Calculated properties

Compound; Space group; Theory; Remark; Formation energy from the elements [eV atom⁻¹]
CaY₂Au₂CuIn₃; Amm2; SOGGA; doubtful: it includes the strain energy of another functional's geometry; -0.65